| Formula | Space group | Functional | Mean atomic volume [Å^3/atom] |
|---|---|---|---|
| AgIBr₂ | C2/m, No. 12 | r²SCAN+D4 | 30.9 |
| Ba3Ca4 | I4/mmm | DFT-PBEsol | 47.7 |
| NbSe₄ | P4/mcc, No. 124 | DFT-PBEsol | 22.0 |
| Zr5Ta3C4 | Cm | hybrid DFT (HSE06) | 15.7 |
| Bi₈PdZnRh₂ | I4/mmm, No. 139 | PET-OMat-S (machine-learned potential) | 26.7 |
| Ni₄Pd | I4/m, No. 87 | DFT (r2SCAN) | 11.5 |
| ordered Ba₂.₅Ca₀.₅Mg₂ | P4/mmm, No. 123 | MACE-MPA-0 (machine-learned potential) | 42.9 |
| Mg2CdHg2Te5 | C222 | DFT-PBEsol | 34.0 |
| PbLaO₂Cl | P2₁/m, No. 11 | PBEsol+D3 | 21.8 |
| CoFeLa₂Ge₄ | Pm, No. 6 | MACE-MPA-0 (machine-learned potential) | 19.7 |
| GaIr₂W | P4/mmm, No. 123 | PET-OMAD-S (machine-learned potential) | 14.3 |
| Ga₃Ag₄CdSr₂ | P-4m2, No. 115 | DFT (r2SCAN) | 22.6 |